monoclinic Ag$_6$Si [C2/m] was studied in HSE, where its formation enthalpy equals 0.1 eV atom⁻¹. Within r²SCAN-L, monoclinic O$_7$Sb$_2$Zn$_2$ [C2/m] is found to have a formation enthalpy of -1.4 eV atom⁻¹. Hf2Ti2CN3 [Pmm2] was studied in rVV10 (remark: doubtful: it includes the strain energy of another functional's geometry), where its formation enthalpy equals -1.6 eV atom⁻¹. Within rVV10, trigonal Sc$_2$Si [P$\bar{3}$m1] is found to have a formation enthalpy of -0.1 eV atom⁻¹. Within PBEsol+D3, In4AsBi3 [P-43m] (remark: doubtful: it includes the strain energy of another functional's geometry) is found to have a formation enthalpy of 0.0 eV atom⁻¹. trigonal C$_5$NbSi$_2$Ta$_2$ [P3m1] was studied in PET-MAD-S 1.6 (machine-learned potential), where its formation enthalpy equals -0.1 eV atom⁻¹. cubic Li$_3$TaTe$_4$ [P$\bar{4}$3m] was studied in r²SCAN, where its formation enthalpy equals -0.8 eV atom⁻¹. Within r²SCAN+D3(BJ), trigonal PtS$_{10}$Sn$_2$Zr$_2$ [P$\bar{3}$m1] is found to have a formation enthalpy of -1.1 eV atom⁻¹. Within r²SCAN+rVV10, trigonal Bi$_2$MgNi$_2$Y [P$\bar{3}$m1] (remark: doubtful: it includes the strain energy of another functional's geometry) is found to have a formation enthalpy of -0.4 eV atom⁻¹. Within r²SCAN, tetragonal Au$_3$InSb$_2$ [I4/mmm] is found to have a formation enthalpy of -0.1 eV atom⁻¹. Within r²SCAN+D3(BJ)-ATM, Na2H2Cl3F [Pm] is found to have a formation enthalpy of -1.6 eV atom⁻¹. Within PBEsol+D3(BJ), cubic As$_4$Li$_4$MgZn$_3$ [P$\bar{4}$3m] (remark: doubtful: it includes the strain energy of another functional's geometry) is found to have a formation enthalpy of -0.5 eV atom⁻¹.